Computed values

| formula | symmetry | method | remark | formation energy [eV per atom] |
|---|---|---|---|---|
| In1 Np2 Pt2 | P4/mbm, #127 | DFT (LDA) | doubtful: it includes the strain energy of another functional's geometry | -0.13 |